silicon replacing molybdenum at a (112)[1-10] symmetrical tilt boundary in C11b MoSi2, segregant areal density 1.22 nm^-2 by r2SCAN (remark: not checked against measurements) → segregation energy from the same sort of site in bulk MoSi2 (negative if bound) (most stable site) -2.39 eV